Simulation summary

According to v2-sregTM, CaNi2In2 (No. 139) has a computed E_gap of 0.00 eV.
According to HISS, a (110)-oriented MgHfNi2Bi2 surface (No. 122) (6.5 Å thick) has a computed E_gap of 0.18 eV.
According to HISS, a (100)-oriented ScInN2 surface (No. 51) (11.3 Å thick) has a computed E_gap of 1.08 eV.
At the HSE12 level, MgSnZn2O4 (Cm) shows a computed E_gap of 2.62 eV.